Calculated properties

At the r²SCAN+rVV10 level, In2Se2S (I41md) shows a constant-volume specific heat capacity at 298 K of 0.281 J g⁻¹ K⁻¹.
According to r2SCAN meta-GGA, the erbium copper silicide Er3Cu4Si4 (Immm, #71) has a pressure coefficient of the highest-frequency mode of 4.3 cm-1/GPa, a −∂ln ν/∂ln V for the topmost phonon mode of 1.28, a lowest Grüneisen parameter among modes from 50 cm-1 upward of 1.28 and an incompressibility of 120 GPa.